Compound	Symmetry	Method	Result
YbBe2Si2	P4/nmm, #129	r2SCAN	Yb 5d PDOS per atom integrated over occupied states 2.0; Yb 5d-band center vs. EF (occupied states) -4.51 eV; Yb 4f PDOS per atom integrated over occupied states 13.7; Yb 4f-band center vs. EF (occupied states) -0.55 eV; Si 3p PDOS per atom integrated over occupied states 2.6; Si 3p-band center vs. EF (occupied states) -3.99 eV
Cs2LaCeSe4	P-3m1, #164	r²SCAN+rVV10	Ce 4f PDOS per atom integrated over occupied states 1.2; occupied Ce 4f band center relative to the valence band maximum -0.23 eV; Se 4p PDOS per atom integrated over occupied states 4.8; occupied Se 4p band center relative to the valence band maximum -2.53 eV
C18H12N2O4	C2/c	r²SCAN+rVV10	C 2p PDOS per atom integrated over occupied states 2.8; occupied C 2p band center relative to the valence band maximum -4.38 eV; H 1s PDOS per atom integrated over occupied states 0.7; occupied H 1s band center relative to the valence band maximum -5.38 eV; O 2p PDOS per atom integrated over occupied states 4.3; occupied O 2p band center relative to the valence band maximum -3.57 eV
Au3In2Si	Cmcm, #63	r2SCAN	Si 3p PDOS per atom integrated over occupied states 2.9; Si 3p-band center vs. EF (occupied states) -3.94 eV